Mg<sub>2</sub>Cd<sub>4</sub>S<sub>5</sub>Te (Cm, #8) by DFT (r2SCAN) -> electron effective mass m* 0.18 m0
RbSrCl₃ (#62) by SOGGA -> electron effective mass m* 0.41 m0
FrCdI<sub>3</sub> (C2/m, #12) by r2SCAN+rVV10 -> electron effective mass m* 0.32 m0
Ra<sub>4</sub>Mg<sub>4</sub>SbP<sub>3</sub>H<sub>4</sub> (P3m1, #156) by SOGGA -> electron effective mass m* 0.36 m0
Cs2K2ZnSb2 (R-3m) by DFT (PBEsol) -> electron effective mass m* 0.25 m0
SrBe<sub>2</sub>P<sub>2</sub> (I4/mmm, #139) by DFT (r2SCAN) -> electron effective mass m* 0.61 m0
ordered Al<sub>1.5</sub>Ga<sub>0.5</sub>Te<sub>5</sub> (P1, #1) by DFT-LDA -> electron effective mass m* 0.48 m0
InGa<sub>2</sub>Al<sub>3</sub>P<sub>6</sub> (C2, #5) by DFT (r2SCAN) -> electron effective mass m* 0.39 m0
Cs<sub>3</sub>K<sub>3</sub>Te<sub>2</sub>SSe<sub>3</sub> (R3, #146) by SCAN -> electron effective mass m* 0.42 m0
CoIr3Sb4P4 (P1) by AK13 (remark: doubtful) -> electron effective mass m* 0.45 m0
Hf2ZrS4Se2 (Cm), sheet, 1 layer by rVV10 (remark: doubtful) -> electron effective mass m* 0.42 m0
SnPtS<sub>2</sub>Se<sub>2</sub> (Cm, #8) by rVV10 (remark: doubtful: the gap is so narrow that the bands may be inverted) -> electron effective mass m* 0.34 m0